gaseous ZrCl3I, name: trichloroiodozirconium by CCSD(T)//ωB97X-D3(BJ) (remark: not checked against measurements; probably a little low, as the bonds to iodine come out too short) → vertical first electron affinity 1.19 eV, anion VDE 2.12 eV
the transition state in the aqueous cleavage of the Si-N bond of Si(NH2)-NH at a corner of the cage Si4(NH)6, whose other corners bear H (a cluster model of silicon nitride) by HF, 3 further explicit waters, etchant at 1 mol/L, direct path with no adduct; at this point: Si-F forms and Si-N breaks by ωB97M-V/SMD//B3LYP-D4 → bond order (Wiberg) of the Si–N linkage to the departing fragment 0.52, IAO partial charge of the central Si 1.73 e, intrinsic atomic orbital (IAO) charge of the departing nitrogen -0.95 e, Wiberg index for the partially formed Si-F bond 0.09
gaseous CuS, name: copper monosulfide by binary-encounter-Bethe (BEB) theory on Hartree-Fock orbitals with an ωB97M-V threshold (remark: not checked against measurements; Hartree-Fock's electronic state may differ from DFT's) → Maxwellian-averaged ionization rate coefficient at an electron temperature of 2 eV 4.5e-16 m³/s, Maxwellian-averaged ionization rate coefficient at an electron temperature of 3 eV 2.8e-15 m³/s, Maxwellian-averaged ionization rate coefficient at an electron temperature of 5 eV 1.4e-14 m³/s, Maxwellian-averaged ionization rate coefficient at an electron temperature of 10 eV 6e-14 m³/s
Fe(acac)3 on clean Cu(111), 0.67 intact molecules per nm² by r2SCAN+rVV10 (remark: partly dissociated, with a bond stretched by over 18%) → adsorption-induced deformation energy of the surface 0.23 eV, distortion energy of the adsorbate, E_dist,ads 1.92 eV, interaction energy of the deformed adsorbate and surface -4.14 eV, nonlocal vdW term of the adsorption energy -1.51 eV
N_i at the C54-TiSi2(001)/TiN(111) CSL interface (Ti-terminated TiN), interfacial area of 1.38 nm² per solute, 7:19 surface-cell matching, rotated 4.2°, strains of -3.1% and -3.6% applied to TiN, a the shortest and c the longest lattice axis by RPBE (remark: not checked against measurements; an idealized interface, with no sites tried inside the TiN; the host has moments that may be an artifact; the interface was relaxed in a higher electronic state) → ΔE_seg for the preferred segregation site, vs an interstitial site in bulk TiSi2 (<0 = bound) -2.25 eV
reaction Al(N(CH3)2)(CH3)2* → Al(N(CH3)2)(CH3)* + CH3* on Al/Sc-terminated Al3Sc(111) by r2SCAN+rVV10//rev-vdW-DF2 (remark: the same calculation in rev-vdW-DF2 missed its lab check) → reaction barrier measured from the adsorbed reactant 0.52 eV, energy of the activated complex relative to the reactant in the gas phase -1.24 eV
diamond cubic silicon (Fd-3m), V_Si-In_Si, minimum-energy configuration at every charge state by r2SCAN → relaxation volume in charge state 0 -11.5 Å3, minimum dE_f/dε over defect orientations for biaxial tensile strain in the (001) plane, charge state 0 84 meV/%, largest (most positive or least negative) strain derivative of the formation energy among defect orientations, (001) biaxial tension, q = 0 97 meV/%, strain derivative of the defect formation energy for uniaxial stress along [110] (tensile strain positive), charge state 0, minimum over defect orientations -17 meV/%, strain derivative of the defect formation energy for uniaxial stress along [110] (tensile strain positive), charge state 0, maximum over defect orientations 96 meV/%
α-cristobalite SiO2(101) with 2.4 OSiMe3 and 2.4 OH per nm², C atom (bonded to 3 H and Al; one of 2 alike) of intact adsorbed AlMe2(OiPr), coverage 0.61 per nm² by PBEsol ΔSCF on r2SCAN+rVV10 geometries (remark: not checked against measurements; one of several forms of this termination) → C 1s photoelectron binding-energy shift ΔE_b, taking C bonded to 3 H and Al in gaseous Me2Al(O-i-Pr) as zero -2.20 eV
non-crystalline Al2O3 with 7.2 F atoms per square nanometre, reaction Al* + 3 F* + 3 Hacac(g) → Al vacancy + Al(acac)3(g) + 3 HF(g) at a top Al atom (originally bonded to 2 O and 2 F), periodic surface cell, 1.11 nm² in area by HSE06-D3(BJ)//r2SCAN+rVV10 (remark: r2SCAN+rVV10 missed its lab check on which materials etch; one patch of a glass that a learned potential made; the surface is metastable, as it has a lower form) → overall energy of reaction per atom etched 2.04 eV
aqueous conversion of [Cu(C2H4NO2)(H2O)3]⁺ (square pyramidal, doublet, ligand bound by 1 O on N and 1 carbonyl O, protonated at amide N) to [Cu(C2H4NO2)(H2O)2]⁺ (square planar, doublet, ligand bound by 1 O on N and 1 carbonyl O, protonated at amide N), balanced by liquid water; ligand, in any protonation state: acetohydroxamate by ωB97M-V/SMD//B3LYP-D4 with no outer waters (remark: not checked against measurements) → ΔG°(25 °C) 8.0 kJ/mol
the gas-phase dissociation TaBr2 → TaBr + Br by r2SCAN-D4//ωB97X-D3(BJ) (remark: not checked against measurements; includes a large, rough spin-orbit shift; a ground state's spin is unsure) → bond dissociation energy at 0 K 4.82 eV
Pca2₁ ZrO2 with 6.25% Al on cation sites, compensated by vacancies on 1.56% of O sites, uniform cation-plane-crossing switching path through Pbcm (oxygen crosses), (111) film, ε_biax = +2%, one quasirandom Zr30Al2O63 cell by r2SCAN+rVV10 (remark: the polar phase is strongly distorted) → average displacement of the anions with respect to the cations 0.861 Å, path-averaged effective charge of an anion -2.03 e
isolated Sb adatom on an unsupported 1T-SnS2 monolayer by HSE06 (remark: depends on the cell's size; not checked against measurements) → E^f[X^0] with μ_Sb fixed at bulk elemental Sb 1.89 eV
Ir (Fm-3m) by PBEsol on rescaled r2SCAN geometries (remark: not checked against measurements) → area-normalized bulk ballistic conductance G_bal/A along [100] at 300 K 2.06 ×10¹⁵ S/m²
gas-phase reaction Ru(cyclo[CHCHCHCHN])(EtCp) + C6H5OH → Ru(OC6H5)(EtCp) + cyclo[CHCHCHCHNH], second reactant: a molecular model of a phenolic hydroxyl; surface modeled: an oxidised carbon mask, or a resist by ωB97M-V//ωB97X-D3(BJ) (remark: not checked against measurements; the saddle lies below the separated products) → enthalpy of the singlet transition state relative to the separated reactants at 298 K 90.6 kJ/mol
pristine TiN(100), reaction BuCHCH2 → C6H11* + H* (by C-H scission, on the surface's metal atoms; BuCHCH2 = 1-hexene), 1.16 nm² of surface per supercell by rev-vdW-DF2//r2SCAN+rVV10 (remark: not checked against measurements) → reaction energy with the products still adsorbed, referenced to the separated reactants -0.12 eV
gas-phase DEA reaction AlH2F + e⁻ → AlH2 + F⁻ by r2SCAN-D4//ωB97X-D3(BJ) (remark: not checked against measurements) → thermochemical onset at 0 K 3.36 eV
amorphous InGaZnO4 (cooled at 3 K/ps), O vacancy (charge +1; the missing O was bonded to 3 Ga; nearest metals Ga at 1.8 Å, Ga at 2.0 Å, Ga at 2.4 Å, Ga at 2.8 Å and Zn at 3.4 Å) by r2SCAN (remark: not checked against measurements; a learned potential made the glass; this form is never the stable one in HSE06) → rms EPR linewidth ΔB_rms (whole pattern, In, Ga and H hyperfine structure) 58.6 mT, overall ESR hyperfine broadening from In, Ga and H nuclei (standard deviation σ, single dominant nucleus excluded) 7.8 mT, spin participation ratio (as a fraction of a cell of about 170 atoms) 0.049
aqueous cleavage of the Si-C bond of Si(OH)3-CH2Cl (a cluster model of a low-k film, as made or after a plasma) by acid hydrolysis with H3O⁺, direct mechanism with no adduct intermediate, 3 additional explicit waters, etchant concentration 1 mol/L by B3LYP-D4/C-PCM (remark: this method missed its lab check; probably too high, as the hydronium must stay beside the bond) → free energy difference at 25 °C between the two points that fix the ωB97M-V barrier (upper minus lower) 217.0 kJ/mol
gas-phase dissociative ionization e⁻ + SiH(OMe)3 → SiH(OMe)2⁺ + OCH3 + 2 e⁻ by ωB97M-V//ωB97X-D3(BJ) (remark: not checked against measurements) → thermochemical onset at 0 K 11.45 eV
SiBrI2(a) → SiI2(a) + Br(a) on the Si-terminated (10-12) face of NbSi2 by harmonic transition-state theory on r2SCAN+rVV10//rev-vdW-DF2 (remark: the same calculation in rev-vdW-DF2 missed its lab check on barriers) → lg(k_fwd/s⁻¹) at 200 °C 9.5, lg(k_fwd/s⁻¹) at 300 °C 10.0, lg(k_fwd/s⁻¹) at 400 °C 10.4
clean ruthenium (0001) surface, reaction MoO2Cl2 → MoO2Cl* + Cl* at a full inhibitor layer of butylphosphonic acid (bound by BuPO3H2 → PC4H10O3* + ½ H2; 5.7 per nm²), 1.57 nm² of surface per supercell by r2SCAN+rVV10 (remark: an inhibitor lifts off the surface, over an unknown barrier; includes a rearrangement of the surface; the inhibitors move aside, over an unknown barrier; the reference layer relaxed to a lower form) → reacting Mo-Cl distance at the transition state 3.03 Å, reacting Mo-Ru distance at the transition state 3.19 Å, reacting Cl-Ru distance at the transition state 2.37 Å
amorphous 2:1:3 indium-gallium-zinc oxide, In atom (neighbours O at 2.05, 2.12, 2.13, 2.17 and 2.22 Å; nearest metal Zn at 2.92 Å; 2.35 Å from the defect) at an O vacancy (charge +2; the missing O was bonded to 2 In and 1 Zn; nearest metals Zn at 2.1 Å, In at 2.2 Å, In at 2.3 Å, In at 3.3 Å and Zn at 3.5 Å) by LAK on r2SCAN geometries (remark: such values missed their lab check, which had only other elements; a learned potential made the glass) → ¹¹⁵In quadrupole coupling C_Q (eQV_zz/h) 336 MHz, electric field gradient asymmetry parameter 0.56
bare CoSi2(111), ending in a Si-Co-Si trilayer, Cl atom (in Cl3Ti; bonded to Ti) of reacted TiCl4 (split into Cl3Ti (on Co and Si) and Cl (on Co and Si)), coverage 0.91 per nm² by RPBE ΔSCF on r2SCAN+rVV10 geometries (remark: not checked against measurements; other products may be lower) → Cl 2p3/2 BE shift (after adding the work function of the surface without adsorbates, reference: Cl attached to Ti in TiCl4 vapor) -3.06 eV